Simulation summary

formula & case & theory & remark & ⁶⁷Zn quadrupolar coupling constant C_Q [MHz] & EFG tensor asymmetry \\
\hline
amorphous InGaZnO4 of low density (5.24 g/cm³) & Zn atom (bonded to 4 O; 3.67 Å from the defect) at interstitial H (charge -1; as a hydroxyl; nearest metals Zn at 2.4 Å, Zn at 2.5 Å, Zn at 2.6 Å, In at 3.1 Å and Ga at 3.3 Å) & r²SCAN & such values missed their lab check; a learned potential made the glass; metals trap two of the electrons, and in HSE06 such forms are almost never as stable as charge +1; includes a lasting rearrangement of the glass & -26.3 & 0.40 \\